Simulation summary

Electrons in the conduction band of BaS3Sr2 in P-3m1 was studied in HSE06+SOC, where its Seebeck coefficient at 900 K (doping 1e+18 per cm³) equals -640 μV/K, its Seebeck coefficient at 900 K (doping 1e+19 per cm³) equals -442 μV/K, its Seebeck coefficient at 900 K (doping 1e+20 per cm³) equals -249 μV/K and its Seebeck coefficient at 900 K (doping 1e+21 per cm³) equals -85 μV/K.